At the r2SCAN level, CaGa4O7 (space group C2/c) shows a shear modulus of 37 GPa and a Young's modulus of 99 GPa.
According to r²SCAN+U, orthorhombic Ba6 Mn5 O16 (space group Cmce, orthorhombic) has a shear modulus of 49 GPa and a Young's modulus of 127 GPa.
According to r2SCAN, tetragonal H4 Li1 Na2 Rh1 (space group I4/mmm, tetragonal) has a shear modulus of 26 GPa and a Young's modulus of 65 GPa.
At the r2SCAN level, orthorhombic Sb1 Sc5 Se4 (space group Immm, orthorhombic) shows a shear modulus of 45 GPa and a Young's modulus of 114 GPa.
At the r2SCAN level, CuGeAsS (space group Pmn21) shows a shear modulus of 40 GPa and a Young's modulus of 101 GPa.
At the r2SCAN level, monoclinic Ca1 Ir2 O9 Sr3 (space group P2₁/c, monoclinic) shows a shear modulus of 63 GPa and a Young's modulus of 166 GPa.
According to r2SCAN, tetragonal Li1 Sc3 Te4 (space group I4/mmm, tetragonal) has a shear modulus of 35 GPa and a Young's modulus of 88 GPa.
According to r2SCAN, orthorhombic Al1 La2 Zn5 (space group Amm2, orthorhombic) has a shear modulus of 42 GPa and a Young's modulus of 105 GPa.
At the r2SCAN level, monoclinic BaSi₂O₅ shows a shear modulus of 35 GPa and a Young's modulus of 86 GPa.
According to r2SCAN, tetragonal La1 Na1 Pb2 (space group P4/mmm, tetragonal) has a shear modulus of 24 GPa and a Young's modulus of 62 GPa.
According to r2SCAN, orthorhombic Ir1 Pr1 Sb1 (space group Pnma, orthorhombic) has a shear modulus of 52 GPa and a Young's modulus of 138 GPa.
At the r²SCAN+rVV10 level, tetragonal Al7 Cu1 Na2 (space group P4mm, tetragonal) shows a shear modulus of 38 GPa and a Young's modulus of 94 GPa.
According to r²SCAN+rVV10, rhombohedral Bi4 Cd1 Ga4 S1 (space group R3m, rhombohedral) has a shear modulus of 23 GPa and a Young's modulus of 60 GPa.
According to PBEsol, monoclinic Si16 V1 Zr15 (space group Cm, monoclinic) has a shear modulus of 100 GPa and a Young's modulus of 245 GPa.
According to r²SCAN+rVV10, In2Ta2NbSe6 (space group R32) has a shear modulus of 33 GPa and a Young's modulus of 79 GPa.
At the r2SCAN level, Y3Pd7As4 (space group C2/m) shows a shear modulus of 47 GPa and a Young's modulus of 126 GPa.
According to r2SCAN, orthorhombic B4 Fe2 V1 (space group Immm, orthorhombic) has a shear modulus of 202 GPa and a Young's modulus of 474 GPa.
According to r2SCAN, Mg2Si5N8 (space group P21) has a shear modulus of 98 GPa and a Young's modulus of 237 GPa.
According to r²SCAN+rVV10, rhombohedral Sb₂Se₃ has a shear modulus of 22 GPa and a Young's modulus of 55 GPa.
According to r2SCAN, cubic Ni7 Zn1 (space group Fm3̄m, cubic) has a shear modulus of 93 GPa and a Young's modulus of 243 GPa.
According to r²SCAN+rVV10, In4SnSe8 (space group R3m) has a shear modulus of 16 GPa and a Young's modulus of 44 GPa.
At the r2SCAN level, orthorhombic B1 P1 Si2 (space group Pca2₁, orthorhombic) shows a shear modulus of 97 GPa and a Young's modulus of 231 GPa.
At the r2SCAN level, monoclinic C3 Hf8 N2 (space group C2/m, monoclinic) shows a shear modulus of 106 GPa and a Young's modulus of 266 GPa.
At the r2SCAN level, Sr2PtGa3 (space group P-6m2) shows a shear modulus of 27 GPa and a Young's modulus of 70 GPa.
At the r2SCAN level, hexagonal Ga1 N1 Zr2 (space group P6₃/mmc, hexagonal) shows a shear modulus of 99 GPa and a Young's modulus of 244 GPa.
According to r2SCAN, triclinic Ir1 O16 Zn7 (space group P1, triclinic) has a shear modulus of 63 GPa and a Young's modulus of 167 GPa.
According to r2SCAN, Mo24GaSi7 (space group Im-3) has a shear modulus of 140 GPa and a Young's modulus of 357 GPa.
At the r2SCAN level, trigonal Ba1 Cd1 O2 (space group P3₁21, trigonal) shows a shear modulus of 18 GPa and a Young's modulus of 50 GPa.
At the r2SCAN level, orthorhombic Pd2 S1 (space group Pnma, orthorhombic) shows a shear modulus of 17 GPa and a Young's modulus of 46 GPa.
At the r2SCAN level, ZrIrCu (space group Imma) shows a shear modulus of 86 GPa and a Young's modulus of 226 GPa.
According to r2SCAN, orthorhombic Cr1 O3 Sm1 (space group Pnma, orthorhombic) has a shear modulus of 101 GPa and a Young's modulus of 260 GPa.
According to r2SCAN, tetragonal In23 Os1 Sc8 (space group P4/mmm, tetragonal) has a shear modulus of 31 GPa and a Young's modulus of 81 GPa.